Computed values

* zinc blende AlN co-doped with 16.7% Sr and 16.7% Hf on the cation sites, stress-free, one quasi-random Al32Sr8Hf8N48 cell: r²SCAN+rVV10 effective coordination number (ECN) of N 3.3, average length of bonds to N 1.945 angstrom
* GaN with dual cation substitution by Mg (12.5%) and Mo (4.17%) in the layered-hexagonal (h-BN-type) phase, layers held planar, stress-free, one quasi-random Ga40Mg6Mo2N48 cell: r²SCAN+rVV10 effective coordination number (ECN) of N 3.7, average length of bonds to N 1.962 angstrom